ferroelectric Pca2_1 Hf0.5Zr0.5O2(001) film sandwiched between Mo(110) electrodes under short-circuit conditions, 8 cation planes thick, ordered alloy, bcc Mo strained to fit the film, abrupt single-domain model, polarization counted from cubic fluorite, with 1 O added for each outermost cation at its top interface, polarized away from the top interface, at the interface that the polarization points away from
functional: r²SCAN+rVV10
remark: not checked against measurements
surface density of contacts between the film's Zr and the electrode's Mo: 8.8 per nm²
shortest contact distance between film Zr and electrode Mo atoms: 3.11 angstrom
mean interfacial bond length between film Zr and electrode Mo: 3.53 angstrom

(111) surface of iridium with 25% of its fcc hollows occupied by oxygen in a 2×2 superstructure, C atom (in CH3; bonded to 3 H, and to Ir of the surface; one of 2 alike) of reacted InMe3 (split into CH3In (on Ir) and 2 × CH3 (on Ir)), adsorbed at a surface density of 0.98 × 10¹⁴ per cm²
functional: r²SCAN on r²SCAN+rVV10 geometries
remark: other products may be lower
Bader charge on C in the ground state: -0.16 e
Bader atomic charge q(C) in the core-hole final state, hole charge counted: -1.11 e
ΔN_Bader of the adsorbate (core-hole state minus ground state, overestimates charge transfer): 0.76

Si (Fd-3m, #227), ordered substitutional alloy with C occupying 1/8 of the Si sites, cell formula Si7C, SG P-43m, charge 0, shear plane (111), shear direction [11-2], other σ_ij = 0
functional: RPBE
shear component of the Cauchy stress at an imposed shear strain of 21%: 6.91 GPa
shear component of the Cauchy stress at an imposed shear strain of 24.5%: 7.08 GPa
shear component of the Cauchy stress at an imposed shear strain of 26.2%: 7.02 GPa
shear component of the Cauchy stress at an imposed shear strain of 28%: 6.74 GPa

a-InGaZnO4 obtained at a quenching rate of 3 K ps⁻¹, O atom (bonded to 2 In, 1 Ga and 1 Zn; to 2 In and 2 Zn without the defect; 3.36 Å from the defect) at an O vacancy holding two H (charge +2; as one H on metal and a hydroxyl; the missing O was bonded to 1 In, 1 Ga and 2 Zn; nearest metals Ga at 1.9 Å, Zn at 2.1 Å, Zn at 2.5 Å, In at 2.6 Å and Ga at 3.5 Å)
functional: LAK on r²SCAN geometries
remark: such values missed their lab check; a learned potential made the glass; includes a lasting rearrangement of the glass
¹⁷O quadrupolar coupling constant C_Q: -1.98 MHz

bare C54-phase TiSi2(001), surface Ti atom (bonded to H and 8 Si; 0.1 Å below the adsorbate-free surface's top heavy atom) beside reacted HCl (split into Cl (on Ti) and H (on Si and Ti)), adsorbed at a surface density of 0.64 × 10¹⁴ per cm²
functional: PBEsol ΔSCF on r²SCAN+rVV10 geometries
remark: its lab check passed, but had no case like this; the thin slab distorts; the surface is metastable, as it has a lower form; includes a rearrangement of the slab; other products may be lower
Ti 2p3/2 core-level shift with respect to the substrate line: 0.45 eV

gas-phase dissociative electron attachment e⁻ + Hf(NMe2)3 → Hf(NMe2)2 + NMe2⁻
functional: B2GP-PLYP-D3(BJ)//ωB97X-D3(BJ)
remark: not checked against measurements
E_th (thermochemical, 0 K): 3.33 eV

the reaction BC* → B* + C* on Si-terminated CoSi2(111)
functional: harmonic transition-state theory on RPBE//rev-vdW-DF2
log10(k_f/s⁻¹) at 200 °C: -3.0
log10(k_f/s⁻¹) at 300 °C: -0.2
log10(k_f/s⁻¹) at 400 °C: 1.8

SnO2 (P42/mnm) with a substitutional fluorine concentration of 1.7×10²¹ cm⁻³ (3.12% of the oxygen positions), periodic charge-neutral doping, pristine r2SCAN lattice constants, SOC not included
functional: r2SCAN
remark: not checked against measurements
E_F − E_C: 1.560 eV

a-InGaZnO (In:Ga:Zn = 4:2:3), 10 non-hydroxyl O atoms (those within 4 Å of the defect) at interstitial H (charge -1; as a hydroxyl; nearest metals Zn at 2.5 Å, In at 2.5 Å, In at 2.5 Å, In at 2.7 Å and Zn at 2.9 Å)
functional: r2SCAN
remark: not checked against measurements; a learned potential made the glass; it may ionize in a larger cell; metals trap two of the electrons, and in HSE06 such forms are almost never as stable as charge +1; without the cell's charged background, about 0.2 eV higher per unit of positive charge
average initial-state O 1s BE shift vs. the same atoms in the defect-free cell: -0.13 eV

gaseous TaCl4(NSi2H6)⁺, doublet, cation of: tetrachloro(disilylamido)tantalum
functional: ωB97X-D3(BJ)
Hirshfeld atomic charge of Ta: 0.64 e
least positive Hirshfeld partial charge among the chlorine atoms: -0.03 e
highest Hirshfeld charge on any Cl atom: 0.02 e
Hirshfeld charge on the disilylamido ligand: 0.43 e
unpaired spin population on tantalum from Hirshfeld analysis: -0.01
min. Hirshfeld spin on one Cl atom: -0.01

Co at the (10-11)[1-210] symmetric tilt grain boundary of hcp Ru, Γ = 1/0.66 atoms/nm²
functional: r2SCAN
remark: not checked against measurements
energy change on moving the solute from a substitutional site in bulk Ru to its most stable site on either fracture surface: -0.57 eV

monoclinic HfO2 (P2_1/c, #14), C incorporated on the O sublattice complexed with Si incorporated on the Hf sublattice, charge +1, spin 1/2, on the O site with 4 Hf at a mean 2.20 Å, about C1 symmetry, nucleus: O with 3 Hf at 2.06 to 2.16 Å, 2.85 Å from the atom with the most spin
functional: HSE06
remark: this charge is never the stable one
¹⁷O A-tensor eigenvalue of smallest magnitude: -3.99 MHz
¹⁷O A-tensor eigenvalue of intermediate magnitude: -4.05 MHz
¹⁷O principal hyperfine coupling constant (largest in magnitude): -8.74 MHz
core contribution to the ¹⁷O Fermi contact term: 0.96 MHz

Mo(CH2CHCHCH2)3/H2O2 process for Mo, Mo(CH2CHCHCH2)3(g) + 12 H2O2(g) → Mo(s) + 12 CO2(g) + 21 H2(g)
functional: ωB97M-V with measured sublimation enthalpies
remark: this method missed its lab check
ΔH(298 K) of reaction: -35.26 eV

OH-terminated amorphous SiO2 (4.1 OH nm⁻²), Mo(CO)6 adsorbed on a full inhibitor layer of 1,3-dimethylimidazol-2-ylidene (bound by IMe + H* → C5H9N2*; 0.7 per nm²), 1.45 nm² slab cell, gas phase at 10 Pa
functional: transition-state theory on ωB97M-V//r²SCAN+rVV10
remark: not checked against measurements; one patch of a glass that a learned potential made; the slab has a lower form; with estimated vibrations
log10 of the equilibrium fractional coverage by the intact molecule at 250 °C, ignoring reactions: -7.2

bare W(110) versus amorphous SiO2 with 4.1 OH per nm², initial uptake of tetrakis(ethylmethylamido)hafnium with no inhibitor, precursor at 10 Pa
functional: transition-state theory on r²SCAN+rVV10 (no better than guessing on published processes)
remark: this method missed its lab check on sticking probabilities; first steps on ideal surfaces, not a film's selectivity; one patch of a glass that a learned potential made; the slab has a lower form; this approach missed its lab check on selectivity; uptake on SiO2 may be too high; uptake on W(110) may be too high
base-10 logarithm of the uptake rate on W(110) relative to SiO2 at 150 °C: 0.0
base-10 logarithm of the uptake rate on W(110) relative to SiO2 at 250 °C: 0.0
base-10 logarithm of the uptake rate on W(110) relative to SiO2 at 350 °C: 0.0

Ge-I, substitutional N atom, optimal growth conditions for doping, N at -1.03 eV and Ge at 0 eV on a chemical-potential scale where the pure elements are 0
functional: r²SCAN with HSE06 band edges
remark: an unsure finite-size correction; not checked against measurements
formation energy E_f of the defect with charge -1 for a Fermi level at the top of the valence band: 4.00 eV
formation energy E_f of the defect with charge -2 for a Fermi level at the top of the valence band: 5.04 eV
formation energy E_f of the defect with charge -3 for a Fermi level at the top of the valence band: 5.92 eV

gas-phase dissociative ionization e⁻ + MeCp → C6H6⁺ (SMILES CC1=CC=C[C]1) + H + 2 e⁻, parent molecule: methylcyclopentadienyl radical
functional: PBE0-D3(BJ)//ωB97X-D3(BJ)
remark: not checked against measurements; a ground state's spin is unsure
E_th (thermochemical, 0 K): 12.78 eV

wurtzite-type Al0.75Sc0.25N substituted with zinc on 6.25% of the cation sites and compensating nitrogen vacancies on 2.08% of the nitrogen sites, cell relaxed to zero stress, single Al33Sc12Zn3N47 SQS, all units switched together via the layered hexagonal phase
functional: r²SCAN+rVV10
V_TS per cation: 21.75 Å3
ratio of lattice constants c/a at the transition state: 1.297
calculated energy band gap (at the transition state): 1.0 eV

aqueous reaction with reactants B(OH)3 and H2O2 and products H2O and B(OH)2(OOH), purely implicit solvation in pure water, undissociated molecules at 1 M
functional: DLPNO-CCSD(T)/CBS//B3LYP-D4 plus ωB97M-V/SMD solvation
remark: checked against only a few measurements
reaction Gibbs energy Δ_rG at 25 °C: 15.6 kJ/mol

amorphous In-Ga-Zn oxide (In:Ga:Zn = 1:1:2), In atom (neighbours O at 2.09, 2.15, 2.18, 2.25 and 2.28 Å; nearest metal Zn at 2.80 Å; 2.13 Å from the defect) at an O vacancy (charge +1; the missing O was bonded to 1 In, 1 Ga and 2 Zn; nearest metals Ga at 1.9 Å, Zn at 1.9 Å, In at 2.1 Å, Zn at 2.4 Å and In at 3.3 Å)
functional: r2SCAN
remark: a learned potential made the glass; it may ionize in a larger cell; this form is never the stable one in HSE06
s-orbital spin population in the atom's PAW sphere: 0.007 electrons
α minus β p-electron population in the atom's PAW sphere: 0.010 electrons
local d spin magnetization in the PAW sphere: 0.007 electrons

gas-phase reaction NH2CH2CH2NH2 → 2 CH2NH2
functional: ωB97M-V//PBE0-D3(BJ)
remark: not checked against measurements
ΔH_r(T = 298 K): 310.5 kJ/mol

unsupported (001) nanosheet comprising 6 cationic layers of orthorhombic Pbcn-Hf0.5Zr0.5O2, cations ordered in alternating Hf and Zr planes, 1 H2O added to each face of the 28 Å² surface cell, Miller indices for a 5.0 × 5.7 × 5.2 Å cell
functional: r²SCAN+rVV10
remark: not checked against measurements; sensitive to the arrangement of H; the k-mesh can miss a band edge
electron affinity (EA) based on the bulk conduction band edge, averaged over the top and bottom surfaces: 1.54 eV

ferroelectric Pca2_1 Hf0.5Zr0.5O2(001) film sandwiched between V(110) electrodes under short-circuit conditions, 8 cation layers thick, ordered alloy, bcc V strained to match the film, abrupt interfaces, single domain, polarization referenced to cubic fluorite
functional: PBEsol on r²SCAN+rVV10 geometries
remark: not checked against measurements
electric field in the film perpendicular to the interfaces (positive in the polarisation direction): -2.3 MV/cm

Ti(0001) substrate with a pseudomorphic Cu coating
functional: rev-vdW-DF2
remark: the same calculation in r2SCAN+rVV10 missed its lab check on wetting; the slab's magnetism may be an artefact
energy change per atom on transferring metal from its unstrained bulk to monolayer 1 (negative when it wets): -0.24 eV
per-atom energy of added monolayer 2 with the unstrained bulk metal as zero: 0.31 eV
per-atom energy of added monolayer 3 with the unstrained bulk metal as zero: 0.26 eV
Δγ = (E_ML/sub − E_sub − N E_bulk)/A: -0.52 J/m2
E_b(1 ML) = (E_slab + N E_atom − E_ML/slab)/N: 3.84 eV
energy cost per atom of placing the first monolayer in the second layer, with the substrate's top layer above it: 0.58 eV